First-principles data

Sc2InAlO6 (space group R3), -2% (0001) biaxial strain
functional: DFT (LDA)
calculated smallest direct gap: 3.557 eV

Pb3S2Se (space group I4/mmm), biaxially strained by +2.4% in the (001) plane, cell otherwise fixed
functional: HSE06@PBE
calculated smallest direct gap: 0.922 eV